First-principles data

When tetragonal AsBr2ClSr3 (P4/mmm) (-0.5% biaxial strain in the (001) plane) is calculated with PBEsol, the me* is 0.37 m0.
When LaBiCu2O4 (P-3m1) is calculated with HSE06, the calculated minimum direct energy gap is 3.241 eV, the polycrystalline shear modulus in the Voigt-Reuss-Hill approximation is 26.53 GPa, the Young's modulus (Voigt–Reuss–Hill average) is 73.21 GPa, the elastic constant C11 is 155.1 GPa, the elastic constant C12 is 67.63 GPa and the elastic constant C13 is 71.68 GPa.